First-principles data

Task: estimate the r²SCAN result for intermetallic HgHf₂Ti [No. 123].
Answer: mean atomic volume 20.3 Å3/atom